{"compound": "Pt4GaSn", "space_group": "P4/mmm, no. 123", "method": "r2SCAN+SOC", "electronic density of states near the Fermi level (within about 0.4 eV) [states/eV per atom]": 0.342}
{"compound": "AuInSTe", "space_group": "Cm", "method": "DFT-PBEsol", "electronic density of states near the Fermi level (within about 0.4 eV) [states/eV per atom]": 0.347, "G_Hill [GPa]": 7.93, "Hill-averaged Young's modulus [GPa]": 22.70, "Poisson's ratio from the Hill-averaged bulk and shear moduli": 0.431, "polycrystalline longitudinal sound velocity [km s⁻¹]": 3.099, "transverse sound velocity vt of the polycrystalline aggregate [km s⁻¹]": 1.075}
{"compound": "Mn2FeCo2Ni7", "space_group": "P4mm", "system": "Cu substituting for Mn (next to 12 Ni), 1 in 8", "method": "DFT-r2SCAN", "electronic density of states near the Fermi level (within about 0.4 eV) [states/eV per atom]": 0.733, "spin polarization near the Fermi level [%]": -50.06, "cell spin magnetic moment [μ_B]": 69.15, "max. atomic spin moment ms [μ_B]": 3.615}
{"compound": "CaPt3B", "space_group": "P-31m, no. 162", "method": "rMS-RPBEl", "electronic density of states near the Fermi level (within about 0.4 eV) [states/eV per atom]": 0.286}
{"compound": "Mg3Y3PdAuCu", "space_group": "P3, no. 143", "system": "neutral yttrium vacancy, 27 atoms/cell", "method": "AM05", "remark": "doubtful: the average over energy may be far from the value at the Fermi level itself, and can even change the other way", "electronic density of states near the Fermi level (within about 0.4 eV) [states/eV per atom]": 0.746}
{"compound": "tetratantalum hafnium pentacarbide", "space_group": "I4/m, no. 87", "system": "sulfur replacing carbon (next to 2 Hf and 4 Ta), 1/15 substitution", "method": "r2SCAN+D3(BJ)+SOC", "electronic density of states near the Fermi level (within about 0.4 eV) [states/eV per atom]": 0.307}
{"compound": "ZrCuSn", "space_group": "P31m, no. 157", "system": "neutral copper on the zirconium site, 27 atoms/cell", "method": "DFT-PBEsol", "electronic density of states near the Fermi level (within about 0.4 eV) [states/eV per atom]": 0.451}
{"compound": "CaCuO2", "space_group": "P4/mmm", "system": "Bi substituting for Ca, 1 in 8", "method": "SOGGA", "electronic density of states near the Fermi level (within about 0.4 eV) [states/eV per atom]": 0.165}
{"compound": "ZrSc3N4", "space_group": "Pm-3m, no. 221", "method": "DFT (LDA)", "electronic density of states near the Fermi level (within about 0.4 eV) [states/eV per atom]": 0.153}
{"compound": "Mg3La3AuIn2", "space_group": "P31m, no. 157", "system": "neutral indium vacancy, 27 atoms/cell", "method": "optB86b-vdW", "electronic density of states near the Fermi level (within about 0.4 eV) [states/eV per atom]": 0.866}
{"compound": "BaCuAlSi2", "space_group": "I-4m2, no. 119", "system": "arsenic replacing silicon, 1/10 substitution", "method": "OFR2", "electronic density of states near the Fermi level (within about 0.4 eV) [states/eV per atom]": 0.326}
{"compound": "Ca6Pd5Ag", "space_group": "Cmmm, no. 65", "method": "r2SCAN+SOC", "electronic density of states near the Fermi level (within about 0.4 eV) [states/eV per atom]": 0.318}